{"formula": "Na3Li3As2", "sg": "P3m1", "xc": "PET-MAD-S 1.6 (machine-learned potential)", "bulk elastic modulus [GPa]": 26}
{"formula": "CsNi2O3", "sg": "C2/m, #12", "xc": "PBE+U", "ΔHf [eV/atom]": -1.08}
{"formula": "LaZrTaO6", "sg": "P312, #149", "xc": "DFT-PBEsol", "remark": "doubtful: it includes the strain energy of another functional's geometry", "ΔHf [eV/atom]": -3.33}
{"formula": "Hf2GeSiO8", "sg": "Pm", "case": "+3% shear strain between [001] and [010]", "xc": "DFT-PBEsol", "mean NN distance [Å]": 1.895, "shortest Ge–neighbor distance in the first coordination shell [Å]": 1.886, "longest Ge–X distance (X = first-shell neighbor) [Å]": 1.994}